Relaxed structures from a DFT study of these cases:
- C on Si's site with added H near the interface of SiO2 on the polar faces of 4H-SiC
- C on Si's site near the interface of SiO2 on the polar faces of 4H-SiC

They can include metastable forms and reference structures, such as a clean host or a free molecule. Learned potentials proposed many of the starting structures, and made any amorphous part.

A periodic cell (C92H9O63Si119, net moment 1 μB), relaxed in r2SCAN:
283
Lattice="11.0972 0 0 -0.4268 11.089 0 -0.8096 0.6209 25.9901" pbc="T T T"
C 4.043 4.648 0.513
C 4.911 1.647 0.647
C 3.146 7.641 0.641
C 7.938 1.063 0.719
C 0.952 5.32 0.742
C 6.146 6.882 0.717
C 8.255 9.048 0.706
C 10.827 0.13 0.767
C 1.862 2.387 0.779
C 9.994 3.078 0.772
C 7.015 3.91 0.777
C 9.167 6.09 0.822
C 0.158 8.31 0.824
C 5.273 9.829 0.769
C 2.29 10.573 0.766
Si 3.605 2.908 1.24
Si 2.736 5.867 1.179
Si 7 10.342 1.249
Si 6.575 2.194 1.342
Si 5.723 5.147 1.301
Si 4.857 8.102 1.338
Si 1.431 0.663 1.403
Si 0.584 3.594 1.387
Si 8.72 4.34 1.387
Si 7.846 7.347 1.371
Si 1.87 8.835 1.362
Si 9.955 9.523 1.39
Si 4.008 11.056 1.36
Si 9.609 1.395 1.477
Si -0.246 6.607 1.457
C 2.74 5.851 3.131
C 6.572 2.171 3.229
C 3.599 2.903 3.168
C 5.72 5.129 3.201
C 4.861 8.088 3.221
C 6.991 10.337 3.16
C 4.004 11.046 3.237
C 1.434 0.657 3.295
C 9.575 1.429 3.302
C 0.6 3.622 3.266
C 8.721 4.385 3.258
C -0.239 6.6 3.315
C 7.88 7.353 3.267
C 1.873 8.819 3.258
C 9.956 9.562 3.278
Si 5.291 3.402 3.842
Si 2.325 4.132 3.823
Si 4.439 6.354 3.826
Si 6.577 8.599 3.837
Si 6.135 0.45 3.85
Si 3.152 1.178 3.863
Si 0.18 1.906 3.922
Si 8.274 2.666 3.88
Si 10.43 4.862 3.897
Si 7.434 5.625 3.861
Si 1.491 7.075 3.865
Si 9.593 7.864 3.946
Si 3.584 9.318 3.87
Si 0.557 10.01 3.937
Si 8.664 10.808 3.863
C 6.103 0.449 5.744
C 5.293 3.398 5.743
C 2.333 4.119 5.735
C 7.466 5.655 5.75
C 4.457 6.35 5.73
C 6.589 8.597 5.737
C 8.54 10.925 5.696
C 3.123 1.146 5.764
C 0.167 1.894 5.795
C 8.261 2.691 5.761
C 10.439 4.857 5.774
C 1.513 7.053 5.758
C 3.597 9.305 5.763
C 9.702 7.938 5.879
C 0.495 9.906 5.882
H 9.281 10.207 6.077
Si 1.413 0.626 6.42
Si 9.527 1.455 6.37
Si 6.562 2.158 6.371
Si 3.59 2.88 6.387
Si 0.632 3.623 6.382
Si 8.72 4.395 6.375
Si 5.74 5.132 6.362
Si 2.775 5.83 6.388
Si -0.183 6.569 6.397
Si 7.905 7.397 6.38
Si 4.887 8.072 6.372
Si 1.917 8.764 6.414
Si 6.946 10.325 6.38
Si 3.999 11.031 6.392
C 10.396 9.164 6.593
C 10.087 9.461 8.111
C 9.577 1.382 8.24
C 5.738 5.109 8.245
C 7.875 7.325 8.241
C 1.487 0.657 8.293
C 6.582 2.126 8.255
C 3.616 2.874 8.285
C 0.652 3.613 8.259
C 8.738 4.353 8.251
C 2.774 5.827 8.286
C -0.188 6.551 8.264
C 4.9 8.057 8.266
C 1.936 8.773 8.295
C 7.021 10.28 8.268
C 4.038 11.013 8.288
Si 10.047 3.094 8.849
Si 7.001 3.853 8.839
Si 9.179 6.103 8.832
Si 8.333 9.04 8.836
Si -0.656 11.228 8.841
Si 7.878 0.913 8.904
Si 4.887 1.643 8.939
Si 1.914 2.387 8.925
Si 4.046 4.596 8.92
Si 1.071 5.323 8.922
Si 6.177 6.827 8.89
Si 3.211 7.548 8.927
Si 0.234 8.264 8.903
Si 5.32 9.776 8.919
Si 2.342 10.506 8.919
C 10.062 3.08 10.709
C 6.995 3.839 10.69
C 9.176 6.107 10.678
C 7.885 0.915 10.815
C 1.916 2.394 10.83
C 4.051 4.596 10.828
C 1.067 5.325 10.829
C 6.18 6.822 10.786
C 3.209 7.552 10.831
C 0.21 8.279 10.791
C 8.327 9.042 10.753
C 5.323 9.772 10.823
C 2.34 10.509 10.805
C -0.662 11.242 10.754
C 4.889 1.639 10.868
Si 8.744 4.341 11.105
Si 1.477 0.656 11.396
Si 9.598 1.405 11.433
Si 5.784 5.083 11.395
Si -0.244 6.545 11.404
Si 7.9 7.295 11.376
Si 1.912 8.784 11.424
Si 10.029 9.526 11.387
Si 7.039 10.269 11.423
Si 6.615 2.154 11.451
Si 3.61 2.888 11.503
Si 0.614 3.605 11.462
Si 2.778 5.829 11.466
Si 4.916 8.049 11.47
Si 4.034 10.986 11.48
C 8.752 4.327 12.829
C 1.481 0.662 13.257
C 5.827 5.07 13.277
C -0.273 6.521 13.306
C 7.914 7.266 13.278
C 1.889 8.783 13.299
C 10.027 9.546 13.258
C 7.035 10.266 13.317
C 9.596 1.437 13.418
C 6.63 2.164 13.385
C 0.575 3.612 13.415
C 2.795 5.845 13.372
C 4.931 8.044 13.413
C 4.03 10.967 13.402
C 3.592 2.908 13.466
Si 7.649 5.429 13.801
Si 9.607 7.805 13.85
Si 8.367 2.866 13.881
Si 10.207 4.78 13.86
Si 4.566 6.287 13.933
Si 1.432 7.06 13.907
Si 0.627 10.032 13.886
Si 8.741 10.765 13.924
Si 6.181 0.415 13.963
Si 3.17 1.133 13.959
Si 0.233 1.859 13.991
Si 5.358 3.4 13.968
Si 6.675 8.517 13.963
Si 3.567 9.204 14.04
Si 2.256 4.181 14.053
C 8.731 4.395 15.154
H 1.268 7.136 15.353
O 9.549 7.942 15.482
O 0.676 10.2 15.534
O 6.07 0.421 15.582
O 2.962 1.013 15.591
O 5.52 3.611 15.601
O 4.801 6.152 15.564
O 6.999 8.559 15.598
O 8.745 10.515 15.559
O 0.433 1.645 15.654
O 2 4.465 15.671
O 3.334 8.931 15.659
Si 8.497 9.005 16.133
Si 1.536 0.533 16.223
H 8.71 4.436 16.24
Si 5.194 4.9 16.529
Si 6.221 0.742 17.145
H 10.397 1.737 17.1
Si 2.406 5.118 17.108
O 2.451 6.735 17.104
Si 3.082 8.234 17.119
O 7.446 1.78 17.314
O 3.888 4.553 17.417
O 4.882 1.452 17.742
O 6.284 5.271 17.658
O 8.764 8.959 17.701
O 4.543 8.172 17.796
O 1.232 11.498 17.824
O 6.077 10.402 17.87
O 10.011 1.517 17.96
O 2.086 9.093 18.068
O 1.507 4.57 18.338
Si 8.602 2.15 18.385
O 8.729 3.772 18.511
Si 5.582 9.06 18.641
O 8.958 6.48 18.694
Si 8.399 7.986 18.936
Si 1.481 10.32 18.94
O 6.787 8.061 19.042
Si 4.562 2.208 19.147
O 3.001 2.599 19.298
Si 5.891 5.03 19.254
O 5.501 3.473 19.415
Si 8.71 5.074 19.478
O 0.064 10.026 19.649
Si 1.887 3.699 19.667
H 4.838 5.924 19.727
O 8.147 1.459 19.778
O 4.861 9.541 19.991
O 7.237 5.228 20.135
O 0.532 2.989 20.208
O 2.512 10.66 20.165
O 4.98 1.15 20.287
O 9.055 8.586 20.272
O 9.809 4.866 20.637
Si 4.063 10.756 20.673
Si 10.089 9.7 20.815
O 2.428 4.658 20.889
Si 8.656 1.171 21.279
Si -0.517 3.601 21.298
O 9.238 10.988 21.305
O 9.517 2.477 21.73
O 1.041 6.709 21.761
O -0.231 9.043 22.076
O 7.338 0.941 22.214
Si 1.641 5.258 22.183
O 4.515 10.666 22.228
O 0.402 4.224 22.503
Si 0.187 7.654 22.762
Si 5.609 11.534 23.071
O 9.954 6.821 23.209
O 2.518 5.524 23.518
O 5.191 1.577 23.826
O 8.819 4.492 24.094
O 1.131 7.931 24.055
O 4.101 3.717 24.232
O 9.746 2.054 24.322
O 5.064 6.01 24.325
O 3.92 8.202 24.291
O 6.66 8.264 24.286
O 2.365 10.134 24.345
O 8.693 10.394 24.338
O 6.148 10.674 24.316
O -0.022 11.258 24.335
O 2.597 1.602 24.376
Si 9.575 5.907 24.48
Si 3.665 5.191 24.618
Si 4.055 2.218 24.753
Si 5.307 7.532 24.837
Si 2.422 8.579 24.782
Si 7.302 9.687 24.843
Si 1.475 11.337 24.913
Si 9.613 11.647 24.892
Si 8.778 3.152 25.037
O 7.418 2.178 25.311
O -0.111 5.693 25.299
O 8.537 6.797 25.364
H 0.967 3 25.674
H 6.236 4.521 25.672
H -0.674 8.885 25.718
H 4.414 10.454 25.667

A periodic cell (C92H9O63Si119, charge +1), relaxed in r2SCAN:
283
Lattice="11.0972 0 0 -0.4268 11.089 0 -0.8096 0.6209 25.9901" pbc="T T T"
C 4.043 4.647 0.512
C 4.91 1.647 0.646
C 3.147 7.64 0.64
C 7.937 1.063 0.716
C 0.953 5.319 0.74
C 6.147 6.882 0.718
C 8.254 9.047 0.703
C 10.827 0.13 0.764
C 1.862 2.385 0.784
C 9.994 3.078 0.771
C 7.015 3.909 0.775
C 9.168 6.089 0.822
C 0.158 8.309 0.822
C 5.272 9.829 0.767
C 2.29 10.572 0.765
Si 3.606 2.907 1.235
Si 2.738 5.865 1.171
Si 6.999 10.343 1.238
Si 6.573 2.193 1.336
Si 5.723 5.146 1.295
Si 4.857 8.101 1.332
Si 1.43 0.659 1.399
Si 0.583 3.593 1.382
Si 8.72 4.339 1.38
Si -0.244 6.605 1.449
Si 7.847 7.347 1.366
Si 1.872 8.834 1.352
Si 9.954 9.523 1.376
Si 4.007 11.056 1.354
Si 9.609 1.395 1.469
C 2.741 5.849 3.131
C 6.572 2.171 3.227
C 3.599 2.901 3.169
C 5.721 5.129 3.201
C 4.861 8.088 3.222
C 6.989 10.337 3.156
C 4.003 11.046 3.236
C 1.432 0.652 3.302
C 9.575 1.43 3.3
C 0.599 3.621 3.267
C 8.721 4.386 3.257
C -0.235 6.599 3.316
C 7.884 7.354 3.273
C 1.874 8.815 3.257
C 9.955 9.562 3.272
Si 6.134 0.452 3.844
Si 5.291 3.402 3.839
Si 2.326 4.13 3.819
Si 4.44 6.353 3.822
Si 6.577 8.6 3.831
Si 8.661 10.81 3.845
Si 3.153 1.178 3.861
Si 0.179 1.905 3.917
Si 8.272 2.666 3.874
Si 10.429 4.861 3.888
Si 7.434 5.624 3.857
Si 1.496 7.07 3.856
Si 9.602 7.865 3.927
Si 3.585 9.32 3.862
Si 0.556 9.999 3.916
C 6.103 0.45 5.741
C 5.294 3.398 5.742
C 2.334 4.118 5.735
C 4.458 6.35 5.729
C 6.59 8.598 5.735
C 8.53 10.934 5.687
C 3.123 1.145 5.765
C 0.167 1.892 5.794
C 8.261 2.691 5.758
C 10.433 4.867 5.77
C 7.468 5.656 5.75
C 1.516 7.051 5.756
C 3.587 9.312 5.761
C 9.709 7.985 5.889
C 0.448 9.896 5.894
H 9.256 10.22 6.062
Si 1.419 0.641 6.434
Si 9.526 1.464 6.372
Si 6.561 2.159 6.372
Si 3.592 2.882 6.39
Si 0.637 3.626 6.385
Si 8.715 4.393 6.376
Si 5.739 5.13 6.364
Si 2.783 5.823 6.39
Si -0.162 6.555 6.403
Si 7.89 7.391 6.392
Si 4.884 8.067 6.375
Si 1.933 8.743 6.423
Si 6.936 10.326 6.381
Si 4.001 11.036 6.395
C 10.371 9.189 6.58
C 10.083 9.465 8.061
C 9.579 1.375 8.238
C 8.739 4.348 8.25
C 5.738 5.107 8.245
C 7.872 7.317 8.244
C 1.495 0.661 8.297
C 6.585 2.123 8.255
C 3.619 2.875 8.286
C 0.652 3.612 8.259
C 2.773 5.828 8.286
C -0.189 6.551 8.261
C 4.902 8.057 8.266
C 1.938 8.775 8.292
C 7.029 10.278 8.266
C 4.044 11.013 8.287
Si 7 3.851 8.844
Si 9.175 6.095 8.837
Si 8.32 9.026 8.841
Si -0.642 11.242 8.846
Si 7.878 0.913 8.912
Si 4.891 1.645 8.946
Si 1.921 2.394 8.933
Si 10.05 3.092 8.855
Si 4.048 4.595 8.927
Si 1.075 5.317 8.93
Si 6.172 6.821 8.898
Si 3.218 7.544 8.935
Si 0.254 8.246 8.908
Si 5.322 9.774 8.926
Si 2.351 10.511 8.927
C 10.062 3.08 10.71
C 6.994 3.839 10.691
C 9.175 6.105 10.677
C 8.327 9.042 10.748
C -0.661 11.242 10.749
C 7.885 0.915 10.816
C 1.917 2.397 10.832
C 4.051 4.598 10.83
C 1.066 5.328 10.829
C 6.179 6.822 10.788
C 3.208 7.553 10.831
C 0.203 8.286 10.78
C 5.324 9.773 10.823
C 2.342 10.511 10.804
C 4.89 1.64 10.87
Si 8.742 4.339 11.11
Si 1.479 0.658 11.401
Si 9.597 1.407 11.44
Si 5.784 5.083 11.402
Si -0.247 6.544 11.407
Si 7.899 7.293 11.382
Si 1.914 8.789 11.427
Si 10.025 9.532 11.391
Si 7.039 10.271 11.428
Si 6.615 2.154 11.458
Si 3.611 2.889 11.512
Si 0.614 3.606 11.47
Si 2.779 5.829 11.473
Si 4.917 8.051 11.477
Si 4.037 10.988 11.487
C 8.752 4.328 12.832
C 1.481 0.663 13.256
C 5.827 5.071 13.278
C -0.273 6.525 13.302
C 7.914 7.267 13.277
C 1.886 8.784 13.295
C 10.027 9.548 13.255
C 7.035 10.267 13.317
C 9.597 1.438 13.418
C 6.631 2.165 13.387
C 0.575 3.614 13.416
C 2.794 5.847 13.373
C 4.931 8.045 13.413
C 4.03 10.967 13.402
C 3.593 2.909 13.468
Si 7.648 5.43 13.805
Si 8.368 2.867 13.887
Si 10.207 4.782 13.863
Si 4.567 6.288 13.939
Si 1.431 7.062 13.91
Si 9.607 7.808 13.852
Si 0.626 10.034 13.888
Si 8.74 10.766 13.928
Si 6.181 0.415 13.969
Si 3.171 1.134 13.964
Si 0.234 1.86 13.995
Si 5.359 3.401 13.975
Si 6.675 8.518 13.967
Si 3.566 9.204 14.044
Si 2.256 4.183 14.059
C 8.732 4.399 15.156
H 1.263 7.14 15.355
O 9.55 7.945 15.48
O 0.674 10.202 15.532
O 6.068 0.42 15.583
O 2.961 1.011 15.591
O 5.522 3.614 15.604
O 4.805 6.154 15.565
O 7.002 8.559 15.597
O 8.747 10.514 15.558
O 0.435 1.647 15.653
O 1.994 4.467 15.671
O 3.329 8.928 15.656
Si 8.498 9.006 16.139
Si 1.536 0.534 16.228
H 8.711 4.439 16.242
Si 5.194 4.902 16.536
Si 6.224 0.739 17.15
H 10.403 1.747 17.116
Si 2.402 5.119 17.113
O 2.448 6.735 17.096
Si 3.079 8.234 17.123
O 7.451 1.777 17.31
O 3.884 4.552 17.414
O 4.885 1.448 17.745
O 6.284 5.273 17.662
O 8.766 8.958 17.704
O 4.542 8.172 17.793
O 1.231 11.498 17.826
O 6.082 10.396 17.866
O 10.011 1.513 17.968
O 2.081 9.094 18.064
O 1.505 4.569 18.34
Si 8.601 2.15 18.386
O 8.729 3.772 18.505
Si 5.584 9.057 18.641
O 8.96 6.478 18.692
Si 8.4 7.982 18.939
Si 1.479 10.319 18.943
O 6.787 8.056 19.039
Si 4.563 2.207 19.149
O 3.002 2.598 19.295
Si 5.894 5.029 19.26
O 5.503 3.471 19.413
Si 8.712 5.073 19.476
O 0.06 10.027 19.649
Si 1.887 3.695 19.668
H 4.839 5.921 19.732
O 8.141 1.461 19.779
O 4.864 9.541 19.99
O 7.241 5.226 20.137
O 0.535 2.984 20.211
O 2.511 10.655 20.166
O 4.978 1.15 20.292
O 9.054 8.584 20.275
O 9.813 4.864 20.634
Si 4.063 10.753 20.672
Si 10.086 9.701 20.814
O 2.428 4.656 20.89
Si 8.654 1.172 21.278
Si -0.517 3.598 21.297
O 9.234 10.987 21.307
O 9.515 2.476 21.733
O 1.044 6.71 21.761
O -0.231 9.047 22.077
O 7.339 0.941 22.219
Si 1.639 5.256 22.18
O 4.514 10.66 22.229
O 0.399 4.225 22.504
Si 0.188 7.657 22.757
Si 5.608 11.53 23.067
O 9.955 6.824 23.209
O 2.515 5.522 23.519
O 5.19 1.569 23.83
O 8.813 4.496 24.097
O 1.129 7.932 24.056
O 4.109 3.716 24.234
O 9.748 2.056 24.323
O 5.066 6.009 24.329
O 3.922 8.202 24.293
O 6.664 8.26 24.287
O 2.37 10.136 24.347
O 8.695 10.392 24.34
O 6.147 10.672 24.319
O -0.021 11.255 24.335
O 2.593 1.607 24.379
Si 9.577 5.909 24.475
Si 3.665 5.19 24.61
Si 4.056 2.217 24.747
Si 5.309 7.532 24.832
Si 2.422 8.579 24.774
Si 7.302 9.685 24.835
Si 1.476 11.338 24.907
Si 9.613 11.647 24.884
Si 8.776 3.153 25.031
O 7.418 2.178 25.311
O -0.112 5.687 25.3
O 8.545 6.803 25.367
H 0.965 2.993 25.678
H 6.235 4.521 25.67
H -0.673 8.882 25.716
H 4.412 10.453 25.665

A periodic cell (C92H9O63Si119, charge +3), relaxed in r2SCAN:
283
Lattice="11.0972 0 0 -0.4268 11.089 0 -0.8096 0.6209 25.9901" pbc="T T T"
C 4.076 4.644 0.492
C 4.948 1.64 0.635
C 3.196 7.628 0.599
C 7.984 1.039 0.732
C 1.904 2.404 0.734
C 0.974 5.303 0.723
C 6.19 6.866 0.692
C 8.306 9.032 0.701
C 2.342 10.57 0.733
C 10.875 0.115 0.754
C 10.025 3.038 0.799
C 7.047 3.888 0.768
C 9.209 6.058 0.803
C 0.209 8.291 0.794
C 5.33 9.82 0.778
Si 3.643 2.914 1.215
Si 2.772 5.872 1.158
Si 1.484 0.682 1.343
Si 6.602 2.177 1.338
Si 5.751 5.138 1.28
Si 4.896 8.09 1.313
Si 1.93 8.829 1.309
Si 7.054 10.323 1.273
Si 4.051 11.052 1.342
Si 0.611 3.58 1.385
Si 8.747 4.308 1.391
Si 7.87 7.343 1.36
Si 10.009 9.512 1.368
Si 9.65 1.349 1.511
Si -0.215 6.619 1.463
C 3.641 2.915 3.148
C 2.756 5.852 3.117
C 1.504 0.7 3.22
C 6.615 2.149 3.228
C 5.747 5.119 3.186
C 4.897 8.068 3.2
C 1.944 8.807 3.193
C 7.066 10.301 3.209
C 4.062 11.04 3.227
C 0.625 3.619 3.264
C 8.748 4.352 3.264
C -0.228 6.602 3.324
C 7.904 7.33 3.251
C 10.056 9.536 3.263
C 9.617 1.357 3.367
Si 3.217 1.199 3.833
Si 5.328 3.395 3.83
Si 2.352 4.134 3.812
Si 7.453 5.597 3.849
Si 4.457 6.343 3.813
Si 1.514 7.093 3.845
Si 6.592 8.567 3.835
Si 3.636 9.312 3.845
Si 0.697 10.058 3.82
Si 6.194 0.429 3.85
Si 0.231 1.898 3.914
Si 8.314 2.621 3.891
Si 10.449 4.858 3.895
Si 9.586 7.871 3.927
Si 8.765 10.699 3.931
C 6.205 0.415 5.745
C 3.239 1.205 5.739
C 5.339 3.389 5.734
C 2.345 4.131 5.727
C 7.462 5.594 5.743
C 4.45 6.339 5.72
C 1.492 7.099 5.742
C 6.575 8.548 5.737
C 3.655 9.305 5.741
C 0.86 10.112 5.675
C 0.213 1.896 5.79
C 8.325 2.589 5.771
C 10.435 4.898 5.772
C 9.56 8.018 5.885
C 8.815 10.558 5.889
H -0.13 9.833 6.03
Si 1.55 0.716 6.383
Si 9.612 1.346 6.411
Si 6.601 2.137 6.379
Si 3.634 2.912 6.38
Si 0.636 3.648 6.379
Si 8.74 4.345 6.376
Si 5.731 5.114 6.36
Si 2.755 5.846 6.378
Si -0.219 6.638 6.398
Si 7.814 7.321 6.391
Si 4.879 8.054 6.371
Si 1.973 8.808 6.371
Si 6.975 10.24 6.421
Si 4.058 11.03 6.382
C 9.533 9.391 6.577
C 9.912 9.505 8.058
C 8.716 4.35 8.248
C 5.709 5.105 8.241
C 7.825 7.314 8.249
C 1.463 0.662 8.266
C 9.554 1.393 8.261
C 6.567 2.122 8.258
C 3.6 2.884 8.279
C 0.629 3.628 8.256
C 2.742 5.84 8.274
C -0.231 6.569 8.25
C 4.863 8.059 8.265
C 1.884 8.803 8.256
C 6.977 10.273 8.293
C 4.019 11.021 8.277
Si 6.975 3.851 8.843
Si 9.142 6.101 8.833
Si 0.163 8.293 8.837
Si -0.695 11.255 8.844
Si 7.85 0.915 8.925
Si 4.867 1.649 8.943
Si 1.894 2.397 8.924
Si 10.027 3.107 8.858
Si 4.016 4.603 8.923
Si 1.044 5.34 8.918
Si 6.128 6.816 8.906
Si 3.164 7.561 8.92
Si 8.22 9.021 8.907
Si 5.272 9.777 8.934
Si 2.316 10.522 8.907
C 10.035 3.087 10.718
C 6.962 3.843 10.69
C 9.139 6.114 10.674
C 0.158 8.308 10.739
C -0.691 11.25 10.746
C 7.856 0.917 10.824
C 1.887 2.406 10.823
C 4.017 4.607 10.825
C 1.032 5.342 10.82
C 6.14 6.825 10.792
C 3.168 7.566 10.819
C 8.278 9.041 10.784
C 5.286 9.779 10.828
C 2.311 10.522 10.79
C 4.861 1.647 10.867
Si 8.701 4.356 11.112
Si 1.447 0.669 11.399
Si 5.744 5.09 11.407
Si -0.282 6.566 11.393
Si 7.855 7.292 11.4
Si 1.865 8.803 11.411
Si 9.99 9.54 11.395
Si 9.566 1.415 11.454
Si 6.582 2.163 11.468
Si 3.578 2.901 11.515
Si 0.584 3.623 11.474
Si 2.741 5.844 11.471
Si 4.873 8.059 11.483
Si 6.993 10.28 11.452
Si 3.998 10.998 11.492
C 8.735 4.319 12.833
C 1.455 0.669 13.251
C 5.805 5.069 13.277
C -0.3 6.533 13.291
C 7.886 7.26 13.285
C 1.854 8.789 13.282
C 9.999 9.551 13.255
C 7.004 10.269 13.329
C 9.573 1.437 13.422
C 6.605 2.167 13.391
C 0.553 3.62 13.412
C 2.769 5.853 13.369
C 4.902 8.047 13.411
C 4 10.971 13.402
C 3.567 2.915 13.467
Si 7.617 5.432 13.821
Si 8.337 2.871 13.903
Si 10.18 4.793 13.869
Si 4.536 6.294 13.95
Si 1.399 7.073 13.914
Si 9.577 7.814 13.862
Si 0.595 10.044 13.896
Si 8.709 10.77 13.946
Si 6.146 0.421 13.989
Si 3.14 1.142 13.974
Si 0.209 1.869 14.008
Si 5.329 3.407 13.99
Si 6.641 8.522 13.986
Si 2.226 4.195 14.072
Si 3.529 9.21 14.051
C 8.701 4.409 15.16
H 1.229 7.15 15.358
O 9.524 7.948 15.484
O 0.647 10.213 15.532
O 6.04 0.424 15.593
O 2.935 1.016 15.594
O 5.503 3.623 15.609
O 4.789 6.155 15.564
O 6.978 8.557 15.605
O 8.721 10.513 15.567
O 0.419 1.658 15.654
O 1.96 4.481 15.673
O 3.294 8.925 15.65
Si 1.513 0.54 16.244
H 8.679 4.453 16.246
Si 8.474 9.006 16.159
Si 5.172 4.908 16.552
H 10.408 1.798 17.138
Si 2.374 5.127 17.124
O 2.424 6.742 17.091
Si 3.064 8.237 17.132
Si 6.214 0.739 17.167
O 7.441 1.778 17.308
O 3.856 4.555 17.41
O 6.263 5.281 17.669
O 8.748 8.957 17.717
O 4.872 1.442 17.755
O 4.536 8.174 17.776
O 1.212 11.503 17.835
O 6.08 10.391 17.866
O 9.999 1.516 17.966
O 2.077 9.108 18.067
O 1.48 4.569 18.345
Si 8.592 2.155 18.388
O 8.721 3.778 18.499
Si 5.57 9.055 18.643
O 8.947 6.481 18.699
Si 8.382 7.981 18.956
O 6.769 8.052 19.048
Si 1.466 10.322 18.954
Si 4.549 2.206 19.157
O 2.985 2.59 19.282
Si 5.882 5.032 19.274
O 5.484 3.475 19.41
Si 8.704 5.074 19.48
O 0.046 10.013 19.641
Si 1.874 3.685 19.666
H 4.828 5.926 19.745
O 8.137 1.465 19.781
O 4.836 9.543 19.981
O 7.233 5.22 20.144
O 0.524 2.978 20.218
O 2.491 10.663 20.181
O 4.963 1.154 20.304
O 9.033 8.588 20.291
O 9.805 4.865 20.638
Si 4.047 10.755 20.674
Si 10.078 9.701 20.813
O 2.431 4.64 20.886
Si 8.661 1.174 21.274
Si -0.524 3.6 21.299
O 9.248 10.997 21.312
O 9.506 2.483 21.746
O 1.059 6.706 21.748
O -0.231 9.046 22.076
O 7.353 0.925 22.222
Si 1.645 5.249 22.168
O 4.514 10.655 22.23
O 0.395 4.234 22.508
Si 0.206 7.657 22.736
Si 5.625 11.507 23.055
O 9.975 6.816 23.204
O 2.528 5.514 23.512
O 5.242 1.554 23.85
O 1.157 7.933 24.035
O 8.83 4.475 24.132
O 4.144 3.71 24.222
O 9.784 2.042 24.323
O 5.104 5.992 24.31
O 3.973 8.195 24.259
O 6.728 8.23 24.287
O 2.425 10.13 24.322
O 8.73 10.376 24.334
O 6.167 10.635 24.305
O 0.019 11.238 24.323
O 2.629 1.608 24.357
Si 9.598 5.891 24.452
Si 3.695 5.185 24.578
Si 4.091 2.211 24.727
Si 2.468 8.569 24.726
Si 5.352 7.516 24.799
Si 7.337 9.673 24.819
Si 1.524 11.33 24.87
Si 9.653 11.629 24.865
Si 8.812 3.119 25.047
O 7.465 2.125 25.342
O -0.099 5.717 25.31
O 8.584 6.786 25.38
H 1.008 3.06 25.629
H 6.271 4.496 25.663
H -0.634 8.845 25.69
H 4.506 10.456 25.674
